Computed values

Compound & System & Functional & Spin population ρ$_s$(Ru) \\
\hline
aqueous [RuO2(C3H3O4)(OH)(H2O)] & trigonal bipyramidal, triplet, ligand bound by 1 carboxyl O, protonated at carboxyl O; ligand, in any protonation state: malonate & ωB97M-V/SMD//B3LYP-D4 with no outer waters & 0.86 \\